Relaxed structures from a DFT study of these cases:
- a Se vacancy with added 2 H near the interface of amorphous Al2O3 on monolayer WSe2
- a Se vacancy near the interface of amorphous Al2O3 on monolayer WSe2

They can include metastable forms and reference structures, such as a clean host or a free molecule. Learned potentials proposed many of the starting structures, and made any amorphous part.

A periodic cell (Al64H10O100Se31W16, charge -2), relaxed in r2SCAN+rVV10:
221
Lattice="13.1978 0 0 0 11.4296 0 0 0 19.3007" pbc="T T T"
Se 9.351 9.207 1.541
Se 1.147 0.706 1.56
Se 4.401 0.689 1.566
Se 7.684 0.708 1.559
Se 10.991 0.683 1.57
Se 6.048 3.536 1.601
Se 2.745 3.552 1.596
Se 1.072 6.375 1.645
Se 4.395 6.367 1.579
Se 7.721 6.356 1.61
Se 2.724 9.239 1.573
Se 6.049 9.239 1.557
Se 12.637 9.234 1.574
Se 9.334 3.54 1.661
Se 12.618 3.546 1.732
Se 11.006 6.376 1.692
W 4.389 8.279 3.217
W 7.71 8.289 3.23
W 9.334 11.126 3.191
W 2.763 11.156 3.23
W 6.045 11.157 3.218
W 12.688 11.196 3.197
W 10.931 2.508 3.313
W 1.147 2.572 3.284
W 4.389 2.593 3.259
W 7.681 2.589 3.281
W 2.76 5.44 3.28
W 6.043 5.437 3.269
W 9.339 5.413 3.324
W 12.647 5.438 3.35
W 1.076 8.31 3.266
W 10.978 8.317 3.27
H 10.201 0.93 4.217
H 11.809 0.908 4.244
Se 7.714 0.636 4.9
Se 1.109 0.663 4.903
Se 4.411 0.67 4.907
Se 6.03 3.532 4.94
Se 4.409 6.404 4.925
Se 7.684 6.413 4.939
Se 2.762 9.248 4.895
Se 6.029 9.241 4.857
Se 9.351 9.294 4.91
Se 12.601 9.347 4.916
Se 2.763 3.537 4.955
Se 9.336 3.474 5.007
Se 12.619 3.451 4.968
Se 1.115 6.411 4.955
Se 10.983 6.422 4.973
H 1.283 7.413 7.014
H 1.646 11.019 6.977
H 9.432 6.247 7.34
H 7.368 8.693 7.618
O 12.248 0.655 7.657
O 6.87 9.503 7.818
O 9.615 10.398 7.779
O 1.407 10.566 7.802
O 1.294 2.353 7.92
O 9.348 5.504 7.944
O 1.203 7.639 7.965
Al 10.547 0.518 8.109
O 6.752 6.208 8.142
O 4.108 7.587 8.108
O 9.017 1.247 8.248
O 6.943 3.488 8.332
O 12.022 9.026 8.348
O 6.551 0.631 8.368
O 4.17 2.014 8.403
Al 12.865 2.244 8.425
O 11.498 3.248 8.386
O 11.945 6.021 8.401
Al 7.943 11.014 8.353
O 4.264 4.818 8.533
Al 5.225 9.01 8.47
Al 12.92 10.612 8.531
O 4.15 10.392 8.613
Al 5.25 3.382 8.687
Al 12.753 7.441 8.715
Al 10.785 4.78 8.837
Al 7.827 5.045 8.811
Al 5.244 6.382 8.879
Al 4.965 0.509 8.987
Al 2.608 7.396 9.018
Al 10.462 9.527 9.036
Al 2.497 2.09 9.07
Al 8.101 2.404 9.111
Al 2.355 10.358 9.343
O 9.174 3.777 9.548
O 11.262 11.103 9.651
O 5.824 8.095 9.814
O 2.206 5.925 9.882
O 9.646 8.295 9.881
O 2.593 0.553 10.011
O 0.617 10.163 10.004
O 8.235 10.572 10.104
O 13.049 1.803 10.217
Al 3.497 4.681 10.206
O 2.767 8.744 10.189
O 2.357 3.257 10.435
O 5.152 3.464 10.528
O 0.002 7.5 10.47
O 4.81 5.998 10.65
O 4.989 0.7 10.735
O 7.62 1.831 10.683
O 7.471 5.107 10.669
O 10.501 5.57 10.669
Al 11.85 0.778 11.132
Al 0.881 6.044 11.116
Al 8.384 9.036 11.099
Al 9.089 4.49 11.25
O 13.126 4.522 11.253
Al 10.555 7.322 11.28
Al 13.062 9.28 11.361
Al 8.433 0.355 11.453
Al 0.779 2.866 11.482
Al 5.614 7.705 11.482
O 10.128 0.98 11.646
Al 6.024 1.879 11.579
Al 5.909 4.807 11.595
Al 3.405 0.669 11.656
O 11.338 8.918 11.717
O 8.938 7.528 11.967
Al 2.868 8.743 11.979
O 6.755 8.987 12.012
O 10.316 3.531 12.157
Al 11.591 4.79 12.165
O 12.53 10.897 12.229
O 3.493 10.416 12.393
O 1.764 1.046 12.548
O 1.861 6.262 12.504
O 1.191 8.927 12.538
O 8.941 10.147 12.478
O 6.938 0.481 12.58
O 12.442 1.906 12.644
O 6.303 6.418 12.649
O 4.24 7.85 12.617
O 6.483 3.361 12.661
O 11.529 6.539 12.66
O 4.197 1.945 12.797
O 4.374 4.831 13.021
O 1.666 3.508 13.051
O 8.619 5.176 13.13
Al 10.691 10.048 13.074
Al 10.467 1.977 13.202
Al 7.966 6.808 13.151
Al 0.207 0.556 13.469
Al 7.224 9.722 13.589
O 8.614 2.261 13.741
Al 2.498 5.158 13.711
O 12.098 4.355 13.822
Al 4.853 6.536 13.797
Al 2.625 2.015 13.888
Al 5.093 3.28 13.918
O 10.683 0.128 14.044
Al 7.895 3.852 13.996
Al 3.823 10.431 14.129
Al 7.417 1.058 14.169
Al 11.667 7.121 14.297
O 7.757 8.096 14.341
Al 1.056 9.012 14.282
Al 0.354 3.594 14.361
O 10.828 8.741 14.384
O 5.454 10.013 14.616
O 0.375 10.595 14.692
O 0.841 1.918 14.848
O 3.419 6.258 14.825
O 2.757 9.155 14.841
O 7.809 10.903 14.789
O 3.225 0.514 14.863
O 6.033 1.866 14.936
O 3.55 3.257 14.944
O 6.414 4.374 14.871
O 0.075 7.695 14.941
O 10.856 2.38 14.954
O 1.292 4.936 15.043
Al 11.088 4.11 15.312
O 5.684 7.046 15.435
O 10.938 5.985 15.469
Al 10.532 0.72 15.726
O 9.193 4.212 15.795
Al 7.411 7.705 16.07
Al 10.435 9.01 16.135
O 12.659 3.663 16.235
O 8.789 1.262 16.313
Al 4.252 6.495 16.336
Al 5.643 10.2 16.4
O 12.15 0.598 16.503
O 9.274 7.766 16.525
Al 0.083 10.64 16.526
Al 8.113 10.962 16.541
Al 3.106 0.569 16.638
Al 6.467 4.749 16.578
Al 9.472 5.988 16.628
O 9.813 10.554 16.556
Al 5.961 1.816 16.709
Al 0.225 1.931 16.676
Al 3.479 3.518 16.705
Al 0.751 4.847 16.716
Al 2.904 9.019 16.668
O 7.6 6.049 16.826
Al 0.071 7.861 16.781
O 7.059 9.276 16.819
O 12.031 9.125 16.877
Al 8.825 2.868 16.964
O 4.689 4.851 16.985
O 1.22 9.232 16.99
O 3.953 10.438 16.958
O 6.472 0.202 17.08
O 1.408 0.532 17.053
O 4.213 1.925 17.153
O 7.026 3.163 17.258
O 1.851 3.568 17.29
O 0.361 6.335 17.45
O 3.622 7.665 17.364
O 10.18 2.812 18.046
O 10.162 5.381 18.096
H 11.732 2.278 18.339
H 10.336 3.748 18.326
O 12.73 2.138 18.394
H 10.47 5.953 18.808
H 13.06 2.787 19.044

A periodic cell (Al64H10O100Se31W16, charge -2), relaxed in r2SCAN+rVV10:
221
Lattice="13.1978 0 0 0 11.4296 0 0 0 19.3007" pbc="T T T"
Se 9.313 9.222 1.544
Se 1.108 0.711 1.571
Se 4.369 0.696 1.569
Se 7.667 0.713 1.569
Se 10.98 0.684 1.596
Se 6 3.544 1.598
Se 2.693 3.551 1.607
Se 9.276 3.571 1.629
Se 1.035 6.383 1.642
Se 4.352 6.375 1.578
Se 7.674 6.376 1.603
Se 2.687 9.248 1.577
Se 12.595 9.227 1.573
Se 6.013 9.253 1.559
Se 12.577 3.562 1.713
Se 10.967 6.393 1.691
W 4.353 8.288 3.218
W 7.672 8.302 3.23
W 9.322 11.124 3.197
W 2.731 11.166 3.238
W 6.015 11.169 3.221
W 12.675 11.171 3.238
W 1.081 2.575 3.294
W 4.348 2.595 3.261
W 7.651 2.614 3.271
W 10.86 2.56 3.273
W 2.718 5.446 3.28
W 6 5.447 3.265
W 9.293 5.43 3.314
W 12.607 5.441 3.345
W 1.041 8.311 3.269
W 10.933 8.329 3.273
H 10.216 1.048 4.175
H 11.769 0.474 4.466
Se 1.089 0.672 4.917
Se 4.384 0.678 4.912
Se 7.699 0.651 4.895
Se 5.992 3.541 4.934
Se 4.369 6.41 4.923
Se 7.642 6.423 4.935
Se 2.729 9.252 4.897
Se 5.993 9.254 4.859
Se 9.312 9.303 4.921
Se 12.584 9.305 4.934
Se 12.549 3.444 4.958
Se 2.716 3.542 4.953
Se 9.287 3.503 4.999
Se 1.075 6.408 4.955
Se 10.941 6.427 4.967
H 1.291 7.411 7.015
H 1.654 11.019 6.983
H 9.444 6.242 7.34
H 7.379 8.696 7.606
O 12.259 0.653 7.661
O 6.88 9.503 7.816
O 9.628 10.396 7.781
O 1.416 10.564 7.806
O 1.304 2.352 7.923
O 9.357 5.5 7.944
O 1.213 7.636 7.967
Al 10.557 0.516 8.112
O 6.761 6.204 8.144
O 4.119 7.585 8.109
O 9.028 1.244 8.247
O 6.952 3.485 8.332
O 6.563 0.631 8.373
O 4.18 2.012 8.405
Al 12.875 2.242 8.429
O 11.508 3.245 8.39
O 11.954 6.02 8.401
O 12.034 9.024 8.353
Al 7.954 11.011 8.353
O 4.273 4.816 8.535
Al 5.236 9.008 8.469
Al 12.93 10.61 8.537
O 4.161 10.39 8.615
Al 5.259 3.381 8.687
Al 12.763 7.438 8.717
Al 10.794 4.777 8.839
Al 7.837 5.041 8.812
Al 5.254 6.38 8.88
Al 4.976 0.508 8.99
Al 2.619 7.393 9.02
Al 10.472 9.524 9.04
Al 2.507 2.088 9.072
Al 8.108 2.399 9.111
Al 2.367 10.355 9.346
O 9.182 3.773 9.549
O 11.273 11.1 9.654
O 5.835 8.094 9.814
O 2.216 5.922 9.884
O 9.656 8.291 9.881
O 2.603 0.55 10.013
O 0.629 10.16 10.008
O 8.246 10.569 10.104
O 13.06 1.799 10.22
Al 3.508 4.678 10.208
O 2.778 8.741 10.191
O 2.368 3.254 10.437
O 5.162 3.463 10.529
O 0.013 7.496 10.472
O 4.999 0.698 10.737
O 7.631 1.829 10.685
O 7.481 5.104 10.671
O 10.51 5.565 10.67
O 4.821 5.997 10.652
Al 11.86 0.776 11.135
Al 0.891 6.04 11.118
Al 8.394 9.033 11.1
Al 9.099 4.485 11.252
O 13.137 4.518 11.254
Al 10.565 7.318 11.281
Al 13.072 9.276 11.363
Al 8.443 0.351 11.454
Al 0.791 2.863 11.484
Al 5.625 7.702 11.482
O 10.138 0.977 11.648
Al 6.035 1.877 11.581
Al 5.92 4.804 11.597
Al 3.415 0.667 11.658
O 11.348 8.914 11.717
O 8.948 7.525 11.968
Al 2.878 8.741 11.98
O 6.765 8.984 12.013
O 10.326 3.528 12.159
Al 11.601 4.786 12.166
O 12.54 10.893 12.232
O 3.503 10.413 12.395
O 1.774 1.044 12.549
O 1.872 6.258 12.506
O 1.201 8.923 12.54
O 8.951 10.144 12.479
O 6.949 0.478 12.581
O 12.452 1.902 12.646
O 4.251 7.847 12.618
O 6.493 3.358 12.663
O 6.314 6.415 12.651
O 11.539 6.535 12.66
O 4.207 1.943 12.799
O 4.384 4.829 13.023
O 1.677 3.505 13.053
O 8.63 5.173 13.132
Al 10.701 10.045 13.074
Al 10.477 1.973 13.204
Al 7.976 6.805 13.152
Al 0.218 0.553 13.471
Al 7.235 9.719 13.59
O 8.624 2.257 13.744
Al 2.51 5.155 13.713
O 12.11 4.351 13.823
Al 4.863 6.534 13.799
Al 2.636 2.012 13.89
Al 5.105 3.278 13.92
O 10.692 0.125 14.046
Al 7.91 3.85 14.003
Al 3.833 10.429 14.131
Al 7.427 1.055 14.17
Al 11.677 7.117 14.297
O 7.768 8.094 14.342
Al 1.067 9.009 14.284
Al 0.365 3.592 14.363
O 10.839 8.737 14.385
O 5.463 10.011 14.618
O 0.386 10.592 14.694
O 0.851 1.915 14.849
O 3.43 6.256 14.826
O 2.767 9.152 14.842
O 7.819 10.901 14.79
O 3.235 0.512 14.864
O 6.043 1.863 14.938
O 3.561 3.255 14.945
O 6.425 4.371 14.874
O 0.085 7.691 14.942
O 10.866 2.376 14.956
O 1.302 4.933 15.045
Al 11.099 4.106 15.312
O 5.695 7.044 15.436
O 10.947 5.98 15.467
Al 10.541 0.716 15.727
O 9.201 4.207 15.794
Al 7.421 7.703 16.071
Al 10.445 9.007 16.135
O 12.67 3.659 16.236
O 8.8 1.258 16.317
Al 4.263 6.493 16.338
Al 5.653 10.197 16.402
O 12.16 0.593 16.503
O 9.284 7.763 16.526
Al 0.093 10.636 16.528
Al 8.123 10.958 16.544
Al 3.116 0.566 16.64
Al 6.478 4.746 16.58
Al 9.482 5.985 16.627
O 9.823 10.55 16.556
Al 5.972 1.812 16.711
Al 0.234 1.926 16.675
Al 3.49 3.516 16.706
Al 0.762 4.844 16.717
Al 2.915 9.017 16.67
O 7.611 6.046 16.827
Al 0.081 7.858 16.782
O 7.069 9.273 16.82
O 12.041 9.122 16.877
Al 8.835 2.865 16.967
O 4.7 4.849 16.987
O 1.23 9.229 16.991
O 3.962 10.435 16.96
O 6.482 0.199 17.082
O 1.418 0.529 17.055
O 4.223 1.923 17.155
O 7.036 3.16 17.261
O 1.864 3.567 17.293
O 3.633 7.663 17.366
O 0.371 6.331 17.451
O 10.192 2.81 18.048
O 10.178 5.378 18.092
H 11.742 2.275 18.339
H 10.35 3.749 18.323
O 12.74 2.133 18.394
H 10.474 5.95 18.809
H 13.071 2.786 19.038

A periodic cell (Al64H10O100Se31W16, charge -3, net moment 1 μB), relaxed in r2SCAN+rVV10:
221
Lattice="13.1978 0 0 0 11.4296 0 0 0 19.3007" pbc="T T T"
Se 10.968 1.11 1.389
Se 7.622 1.164 1.382
Se 6.012 9.711 1.439
Se 9.309 9.691 1.388
Se 1.143 1.151 1.471
Se 4.358 1.157 1.478
Se 2.716 4.019 1.49
Se 6.011 4.008 1.481
Se 9.302 3.997 1.505
Se 12.602 4.003 1.546
Se 4.373 6.845 1.476
Se 7.685 6.828 1.467
Se 1.063 6.866 1.514
Se 10.984 6.862 1.534
Se 2.709 9.721 1.481
Se 12.628 9.745 1.462
W 9.282 0.223 2.984
W 6.032 0.206 3.103
W 12.649 0.293 3.087
W 10.913 2.925 3.123
W 7.657 3.018 3.129
W 6.03 5.911 3.149
W 4.372 8.758 3.119
W 7.681 8.76 3.089
W 10.949 8.811 3.117
W 2.731 0.198 3.159
W 1.105 3.02 3.163
W 4.365 3.065 3.154
W 2.732 5.916 3.165
W 9.318 5.887 3.166
W 12.623 5.905 3.188
W 1.056 8.792 3.152
H 11.469 1.283 4.058
Se 6.034 9.725 4.744
Se 9.323 9.827 4.721
Se 1.052 1.144 4.837
Se 4.405 1.146 4.809
Se 7.741 1.119 4.774
Se 9.329 3.919 4.816
Se 12.56 3.915 4.803
Se 2.721 4.005 4.836
Se 6.035 3.995 4.811
Se 1.068 6.882 4.82
Se 4.392 6.869 4.811
Se 7.683 6.883 4.811
Se 10.957 6.899 4.815
Se 2.736 9.709 4.802
Se 12.567 9.835 4.776
H 10.393 1.546 5.97
H 1.231 7.411 7.022
H 1.625 10.91 6.968
H 9.377 6.16 7.396
Al 10.646 1.458 7.505
H 7.294 8.764 7.515
O 9.282 9.873 7.714
O 12.245 0.614 7.817
O 6.688 9.463 7.807
O 1.369 10.493 7.799
O 1.316 2.33 8.039
O 9.32 5.383 7.958
O 1.153 7.493 7.997
O 4.068 7.447 8.122
O 6.704 5.992 8.161
O 11.997 8.86 8.172
O 11.415 3.008 8.252
O 6.931 3.308 8.331
O 9.18 1.011 8.375
O 4.208 1.872 8.436
O 11.966 5.79 8.391
Al 8.027 10.848 8.405
O 6.697 0.614 8.481
Al 5.159 8.875 8.512
Al 12.822 10.47 8.535
Al 12.919 2.112 8.562
O 4.214 4.678 8.581
O 4.154 10.312 8.635
Al 5.245 3.274 8.738
Al 12.665 7.294 8.691
Al 10.734 4.631 8.847
Al 7.808 4.848 8.82
Al 5.218 6.25 8.909
Al 10.43 9.433 8.877
Al 5.056 0.39 9.007
Al 2.567 7.279 9.03
Al 2.55 1.976 9.134
Al 8.021 2.109 9.08
Al 2.33 10.261 9.339
O 9.171 3.59 9.508
O 11.375 10.709 9.748
O 5.789 7.935 9.827
O 2.149 5.833 9.921
O 9.842 8.238 9.988
O 0.634 9.974 9.958
O 2.572 0.439 10.064
Al 3.445 4.591 10.249
O 2.785 8.629 10.188
O 8.219 10.435 10.184
O 12.944 1.742 10.333
O 2.365 3.143 10.486
O 13.01 7.359 10.485
O 5.186 3.313 10.562
O 7.485 4.944 10.677
O 10.508 5.415 10.683
O 4.793 5.848 10.68
O 5.018 0.561 10.751
O 7.657 1.725 10.755
Al 11.77 0.492 10.983
Al 0.807 5.964 11.148
Al 8.475 8.906 11.136
Al 9.101 4.308 11.228
O 13.113 4.41 11.302
Al 10.675 7.25 11.318
Al 13.036 9.291 11.397
Al 8.445 0.232 11.493
Al 5.634 7.57 11.507
Al 6.032 1.751 11.625
Al 0.767 2.764 11.555
Al 5.917 4.666 11.613
Al 3.441 0.529 11.687
O 10.175 0.827 11.702
O 9.013 7.397 12
Al 2.878 8.615 11.978
O 6.8 8.817 12.032
O 11.414 8.848 12.002
O 10.335 3.365 12.157
Al 11.563 4.669 12.206
O 12.695 10.953 12.165
O 3.544 10.268 12.403
O 1.837 6.16 12.514
O 1.198 8.829 12.525
O 6.949 0.341 12.623
O 1.867 0.897 12.62
O 4.246 7.706 12.629
O 8.924 10.009 12.566
O 6.513 3.239 12.696
O 6.323 6.275 12.661
O 11.543 6.414 12.693
O 4.274 1.808 12.821
O 12.669 2.009 12.905
O 1.74 3.377 13.047
O 4.394 4.695 13.037
O 8.645 5.031 13.143
Al 7.999 6.67 13.149
Al 10.481 1.849 13.239
Al 10.587 9.847 13.262
Al 0.298 0.463 13.484
Al 7.238 9.57 13.616
Al 2.448 5.023 13.713
O 8.631 2.118 13.766
Al 4.847 6.38 13.805
Al 2.681 1.891 13.938
Al 5.123 3.157 13.945
O 12.049 4.301 13.881
Al 7.898 3.714 13.996
Al 3.851 10.285 14.14
O 10.73 11.411 14.098
Al 7.438 0.912 14.209
Al 0.274 3.335 14.238
Al 11.655 6.983 14.34
Al 1.055 8.895 14.273
O 7.773 7.934 14.375
O 10.759 8.566 14.533
O 5.478 9.856 14.633
O 0.387 10.478 14.709
O 3.395 6.101 14.834
O 2.763 9.02 14.841
O 7.827 10.754 14.832
O 3.293 0.367 14.897
O 0.977 1.796 14.94
O 6.432 4.238 14.901
O 0.068 7.589 14.947
O 6.064 1.73 14.973
O 10.855 2.252 14.981
O 3.603 3.116 14.977
O 1.226 4.729 14.986
Al 11.087 3.992 15.366
O 5.673 6.89 15.449
O 10.922 5.879 15.531
Al 10.575 0.6 15.78
O 9.2 4.087 15.843
Al 7.408 7.558 16.105
O 8.808 1.128 16.346
O 12.621 3.513 16.277
Al 4.235 6.342 16.342
Al 10.434 8.854 16.277
Al 5.661 10.063 16.416
O 12.198 0.498 16.552
Al 6.46 4.609 16.607
O 9.247 7.635 16.647
O 9.836 10.429 16.628
Al 0.117 10.528 16.557
Al 8.133 10.829 16.582
Al 3.132 0.417 16.665
Al 5.969 1.677 16.74
Al 0.314 1.845 16.721
Al 3.476 3.367 16.725
Al 0.727 4.688 16.653
Al 9.468 5.858 16.681
Al 2.918 8.878 16.666
Al 0.096 7.728 16.787
O 7.591 5.905 16.87
O 7.06 9.131 16.85
Al 8.821 2.739 16.991
O 4.676 4.708 17.011
O 12.053 8.983 16.954
O 1.239 9.101 16.996
O 3.975 10.283 16.98
O 6.486 0.064 17.11
O 1.445 0.383 17.114
O 4.222 1.783 17.188
O 7.023 3.027 17.292
O 1.823 3.392 17.263
O 0.41 6.186 17.412
O 3.613 7.517 17.369
O 10.169 2.712 18.076
O 10.227 5.279 18.127
H 11.768 2.204 18.328
H 10.342 3.652 18.339
O 12.763 2.096 18.424
H 10.563 5.892 18.791
H 13.053 2.844 18.982

A periodic cell (Al64H10O100Se31W16, charge -3, net moment 1 μB), relaxed in r2SCAN+rVV10:
221
Lattice="13.1978 0 0 0 11.4296 0 0 0 19.3007" pbc="T T T"
Se 10.406 0.65 1.537
Se 7.072 0.677 1.547
Se 8.752 9.177 1.537
Se 0.563 0.648 1.574
Se 3.801 0.651 1.581
Se 2.148 3.52 1.597
Se 5.446 3.509 1.596
Se 8.739 3.512 1.62
Se 0.471 6.344 1.632
Se 3.794 6.344 1.587
Se 7.113 6.335 1.603
Se 2.136 9.2 1.599
Se 5.449 9.212 1.576
Se 12.048 9.199 1.57
Se 12.023 3.518 1.694
Se 10.404 6.362 1.712
W 3.804 8.243 3.243
W 7.112 8.263 3.235
W 5.453 11.128 3.234
W 8.734 11.112 3.17
W 12.086 11.159 3.19
W 0.537 2.537 3.272
W 10.348 2.482 3.272
W 3.795 2.561 3.262
W 7.092 2.559 3.261
W 2.149 5.414 3.276
W 5.444 5.409 3.268
W 8.732 5.38 3.305
W 12.061 5.399 3.337
W 0.472 8.261 3.271
W 10.389 8.308 3.271
W 2.168 11.12 3.252
H 9.613 0.892 4.182
H 11.199 0.901 4.208
Se 0.5 0.633 4.905
Se 3.817 0.648 4.922
Se 7.136 0.624 4.893
Se 2.155 3.508 4.945
Se 5.449 3.499 4.935
Se 3.803 6.358 4.932
Se 7.092 6.377 4.935
Se 10.387 6.393 4.947
Se 2.156 9.2 4.904
Se 5.448 9.215 4.892
Se 8.76 9.285 4.899
Se 12.006 9.322 4.92
Se 8.76 3.439 4.976
Se 12.012 3.414 4.952
Se 0.503 6.365 4.971
H 1.47 8.228 7.101
H 1.674 11.301 7.142
Al 10.5 0.522 7.165
H 9.553 6.334 7.404
H 7.502 8.712 7.51
O 9.716 10.327 7.697
O 12.219 0.657 7.775
O 6.992 9.492 7.782
O 1.365 2.204 7.938
O 1.48 10.67 7.851
O 9.482 5.562 7.972
O 1.367 7.791 7.966
O 6.882 6.163 8.149
O 4.26 7.566 8.077
O 9.17 1.177 8.151
O 7.11 3.445 8.299
O 12.05 6.187 8.327
O 12.179 9.122 8.285
O 6.676 0.574 8.39
O 4.298 1.989 8.396
O 11.78 3.451 8.39
Al 5.367 8.996 8.445
Al 8.109 11.004 8.354
Al 12.912 2.212 8.464
O 4.407 4.774 8.508
O 4.27 10.368 8.601
Al 5.412 3.341 8.67
Al 12.891 7.569 8.685
Al 12.986 10.701 8.683
Al 10.979 4.904 8.818
Al 7.976 5.008 8.798
Al 5.376 6.358 8.873
Al 5.088 0.481 8.994
Al 8.329 2.373 9.038
Al 2.759 7.426 8.988
Al 10.63 9.663 9.032
Al 2.616 2.062 9.059
Al 2.485 10.36 9.357
O 9.348 3.771 9.502
O 2.293 5.942 9.789
O 5.944 8.071 9.804
O 9.924 8.363 9.917
O 11.556 10.924 9.895
O 2.764 0.551 10.033
Al 3.577 4.701 10.134
O 0.82 10.141 10.061
O 8.446 10.557 10.098
O 2.953 8.731 10.194
O 13.166 1.793 10.255
O 2.482 3.269 10.394
O 5.367 3.397 10.501
O 0.097 7.516 10.466
O 7.834 1.814 10.626
O 4.912 5.944 10.624
O 5.158 0.673 10.744
O 7.632 5.075 10.657
O 10.679 5.578 10.654
Al 1.005 6.065 11.074
Al 8.622 9.034 11.099
Al 11.988 0.727 11.154
Al 9.272 4.476 11.196
O 0.076 4.534 11.255
Al 10.773 7.341 11.282
Al 8.632 0.356 11.429
Al 0.003 9.318 11.402
Al 6.233 1.877 11.493
Al 0.9 2.875 11.474
Al 5.799 7.747 11.485
Al 6.045 4.787 11.551
Al 3.575 0.658 11.672
O 10.294 0.984 11.706
O 9.12 7.502 11.937
O 11.539 8.881 11.882
Al 3.03 8.732 11.976
O 6.961 8.996 11.997
O 10.468 3.529 12.151
Al 11.741 4.785 12.172
O 12.705 10.904 12.315
O 2.059 6.239 12.424
O 3.669 10.402 12.401
O 7.137 0.494 12.543
O 9.129 10.134 12.505
O 1.935 1.012 12.579
O 6.648 3.337 12.632
O 6.472 6.418 12.604
O 4.418 7.848 12.609
O 1.36 8.915 12.554
O 12.619 1.925 12.691
O 11.688 6.515 12.68
O 4.338 1.942 12.803
O 1.825 3.495 13.03
O 4.555 4.812 13.003
O 8.781 5.168 13.132
Al 8.14 6.797 13.124
Al 10.879 10.05 13.138
Al 10.645 1.986 13.234
Al 0.383 0.567 13.502
Al 7.463 9.715 13.575
Al 2.662 5.151 13.668
O 8.78 2.267 13.78
O 12.246 4.343 13.825
Al 5.029 6.518 13.767
Al 2.785 2.003 13.893
Al 5.241 3.251 13.889
Al 7.994 3.828 13.891
O 10.853 0.132 14.1
Al 7.575 1.053 14.14
Al 4.002 10.429 14.132
Al 0.509 3.582 14.339
Al 11.836 7.146 14.299
O 7.951 8.082 14.329
Al 1.23 9.036 14.292
O 10.99 8.749 14.452
O 5.635 10.019 14.614
O 0.561 10.612 14.74
O 6.58 4.356 14.846
O 3.588 6.25 14.791
O 2.935 9.156 14.85
O 7.993 10.919 14.79
O 3.401 0.508 14.879
O 1.026 1.927 14.871
O 6.195 1.851 14.92
O 3.715 3.252 14.934
O 0.251 7.719 14.947
O 11.03 2.387 14.988
O 1.451 4.941 14.997
Al 11.261 4.127 15.332
O 5.868 7.024 15.4
O 11.136 6.011 15.48
Al 10.719 0.733 15.772
O 9.44 4.236 15.893
Al 7.599 7.7 16.062
O 12.84 3.683 16.233
Al 10.618 9.006 16.193
Al 4.43 6.492 16.3
O 8.996 1.269 16.385
Al 5.826 10.204 16.39
Al 6.651 4.749 16.547
Al 8.299 10.977 16.547
O 12.34 0.623 16.558
Al 9.671 5.987 16.645
O 9.446 7.767 16.561
O 9.991 10.552 16.596
Al 0.273 10.66 16.565
Al 3.292 0.571 16.652
Al 6.147 1.821 16.697
Al 0.423 1.966 16.7
Al 3.664 3.519 16.688
Al 0.94 4.864 16.677
Al 3.091 9.023 16.671
O 7.78 6.045 16.819
Al 0.262 7.875 16.784
O 7.234 9.272 16.807
O 12.221 9.134 16.923
Al 9.025 2.886 17.011
O 4.868 4.853 16.96
O 1.412 9.247 17.013
O 4.139 10.44 16.971
O 6.653 0.206 17.072
O 1.598 0.557 17.092
O 4.4 1.932 17.151
O 7.204 3.17 17.246
O 2.03 3.573 17.259
O 3.822 7.663 17.34
O 0.607 6.352 17.434
O 10.429 5.432 18.101
O 10.341 2.855 18.152
O 12.915 2.247 18.41
H 11.914 2.401 18.37
H 10.5 3.805 18.387
H 10.545 6.005 18.867
H 0.084 2.884 19.042
